| Compound | Symmetry | System | Theory | Remark | Result |
|---|---|---|---|---|---|
| Ag1 Al1 Sc1 | Amm2 | - | PBEsol | - | density of states within about 0.4 eV of the Fermi level 0.694 states/eV per atom; highest zone-centre vibration of the computed cell 306.1 cm⁻¹ |
| Ge7 Si1 Sn4 | P3m1 | -3% biaxial strain in the (0001) plane | PBEsol | - | density of states within about 0.4 eV of the Fermi level 0.205 states/eV per atom; mean in-plane stress, positive in tension -4.061 GPa |
| Ti1 W4 | P$\bar{1}$ | - | LDA (VWN) | - | density of states within about 0.4 eV of the Fermi level 0.640 states/eV per atom |
| Ti3V3MoW2Co3 | Imm2 | - | PBEsol | - | density of states within about 0.4 eV of the Fermi level 0.782 states/eV per atom; shear modulus (Hill average) 99.74 GPa; Young's modulus (Hill average) 260.1 GPa; highest zone-centre vibration of the computed cell 321.5 cm⁻¹; energy of mixing from TiVMoCo and TiVWCo in the F-43m structure 0.150 meV/atom; Poisson's ratio (Hill average) 0.304 |
| Bi6 Ca1 In3 Sr2 | C2/m | - | WC | - | density of states within about 0.4 eV of the Fermi level 0.466 states/eV per atom |
| palladium tetrachloride (PdCl$_{4}$) | I4$_{1}$md | - | PBEsol | - | density of states within about 0.4 eV of the Fermi level 0.779 states/eV per atom; highest zone-centre vibration of the computed cell 349.8 cm⁻¹ |
| Ag2 Ba2 O3 S1 | Fmmm | - | HSEsol | - | density of states within about 0.4 eV of the Fermi level 0.152 states/eV per atom; highest zone-centre vibration of the computed cell 553.5 cm⁻¹ |
| Ge1 Pd8 Si3 | I4mm | - | HISS | - | density of states within about 0.4 eV of the Fermi level 0.115 states/eV per atom; energy of mixing from Pd2Si and Pd2Ge in the P4/nmm structure 3.237 meV/atom |
| In2 Ni3 Sn1 | R32 | - | PBEsol | - | density of states within about 0.4 eV of the Fermi level 0.507 states/eV per atom; shear modulus (Hill average) 35.13 GPa; Young's modulus (Hill average) 95.74 GPa; highest zone-centre vibration of the computed cell 236.7 cm⁻¹; Poisson's ratio (Hill average) 0.363; longitudinal speed of sound in a polycrystal 4.361 km/s |
| Ca2 Se3 Y1 | C2/m | - | HSE06 | - | density of states within about 0.4 eV of the Fermi level 0.212 states/eV per atom |
| Mo1 S1 Te7 Zr3 | P3m1 | - | r²SCAN | - | density of states within about 0.4 eV of the Fermi level 0.426 states/eV per atom |
| ZrTiNbN3 | P312 | - | r²SCAN | - | density of states within about 0.4 eV of the Fermi level 0.518 states/eV per atom |
| Ti3Zn2Cd | Cmmm | - | PBEsol+SOC | - | density of states within about 0.4 eV of the Fermi level 1.022 states/eV per atom; largest spin moment on one atom 0.371 μB; largest orbital moment on one atom, in size 0.007 μB |
| F2 Rb1 | I4/mmm | - | r²SCAN+D3(BJ)-ATM | doubtful: the average over energy may be far from the value at the Fermi level itself, and can even change the other way | density of states within about 0.4 eV of the Fermi level 0.864 states/eV per atom |
| Hf1 N3 Zr2 | P$\bar{6}$m2 | - | r²SCAN | - | density of states within about 0.4 eV of the Fermi level 0.251 states/eV per atom |
| CuAg3In2 | P1 | - | r²SCAN+rVV10 | - | density of states within about 0.4 eV of the Fermi level 0.267 states/eV per atom; energy of mixing from Ag2In and Cu2In in the C2/c structure 36.33 meV/atom |